Formula	Space group	Case	Method	Vacuum work function [eV]
(010) TaV5C6 surface	C2/m, No. 12	4.4 Å film	r²SCAN+D3(BJ)	4.43
(11-20) HfZrPd4In2 surface	P-6m2, No. 187	11.2 Å film	DFT (r2SCAN)	4.37